| crystal | symmetry | theory | result | experiment |
|---|---|---|---|---|
| Ba3 F2 Si3 | Cmcm, #63 | r²SCAN | magnetization M 0.00 μB per atom | - |
| I1 S1 Y1 | Pmmn, #59 | r2SCAN+D4 | theoretical density 3.95 g/cc; signed distance to the hull of all other phases (positive above) -18 meV/atom | I1 S1 Y1 (hexagonal): density = 4.03 g/cm³ (X-ray density) |
| cesium vanadium sulfide Cs3VS4 | Pnma, #62 | r2SCAN+rVV10 with independent particles and HSE06's gap, where absorption reaches 1 per μm | photon energy at α = 1 × 10⁴ cm⁻¹ 2.96 eV | - |
| cerium thorium oxide CeTh2O6 | P-3m1, #164 | r2SCAN+rVV10 | atomic volume 14.1 A^3/atom | - |
| La2HgO2S2 | P42/nmc | self-consistent phonons (a learned potential corrected by r2SCAN, on DFT's structure as the potential relaxed it when warm) | V(300 K) from SCPH with an ML potential corrected to r²SCAN 21.02 A^3/atom; vibrational anharmonicity σ at 300 K calculated by SCPH with an r2SCAN-corrected machine-learning force field 0.26 | - |
| 4H-lead(II) iodide | P63mc, #186 | r²SCAN | high-frequency dielectric constant ε∞ (r2SCAN) 5.60 | PbI2 (P-3m1): electronic permittivity = 6.1 (in the basal plane, infrared reflectivity) |
| sodium copper sulfide NaCu2S2 | R-3m, #166 | r²SCAN | minimum plasma energy over polarizations 0.31 eV; fraction of incident solar radiation absorbed by a flat surface 55 %; ratio of the two largest principal plasma energies (smaller/larger) 1 | - |
| In11Ta4F24 | P-1 | r2SCAN+rVV10 | atomic volume 18.0 A^3/atom | - |